Computed values

Compound	Space group	System	Theory	Density of states within about 0.4 eV of the Fermi level [states/eV per atom]
trigonal GaIrTh	P31m, no. 157	neutral Th vacancy, 27-atom cell	rVV10	0.685
body-centered cubic tantalum	-	-	optB88-vdW	1.326
tetragonal TaWO4	P-421m, no. 113	-	SCAN	0.336
monoclinic PtSeTe	Cm, no. 8	Br-on-Se substitution (site 2 of 3), 1 in 9	DFT-PBEsol	0.389